Calculations on Ga on P's site in zinc-blende GaP (F-43m) (charge +1, spin 3/2, about Td symmetry, nucleus: P with 4 Ga at 2.36 Å, 6.68 Å from the atom with the most spin, mean of 12 alike) with HSE06 (remark: the ground state is unsure; the isotropic part lacks core polarization) yield a smallest-magnitude principal value of the ³¹P hyperfine tensor of 0.25 MHz, a middle principal phosphorus-31 HFC value by magnitude of -0.83 MHz and a strongest principal phosphorus-31 hyperfine coupling of -1.08 MHz. With HSE06, we obtain for an indium-on-phosphorus antisite defect in ZB InP (charge -1, spin 1/2, about Cs symmetry, nucleus: P with 4 In at 2.54 to 2.57 Å, 4.32 Å from the atom with the most spin) (remark: the isotropic part lacks core polarization) a smallest-magnitude principal value of the ³¹P hyperfine tensor of 31.0 MHz, a middle principal phosphorus-31 HFC value by magnitude of 33.0 MHz and a strongest principal phosphorus-31 hyperfine coupling of 72.1 MHz. Calculations on chlorine replacing carbon complexed with phosphorus replacing silicon in 4H-SiC (4H polytype, charge -1, spin 1/2, on the hexagonal site of C and the quasi-cubic site of Si, about C1 symmetry, nucleus: P with 3 C at 1.80 to 1.81 Å and 3 Si at 2.47 to 2.48 Å, part of the defect, 4.19 Å from the atom with the most spin) with HSE06 (remark: rough, as it's sensitive to the k-mesh; the isotropic part lacks core polarization) yield a smallest-magnitude principal value of the ³¹P hyperfine tensor of 0.01 MHz, a middle principal phosphorus-31 HFC value by magnitude of -0.38 MHz and a strongest principal phosphorus-31 hyperfine coupling of 4.70 MHz.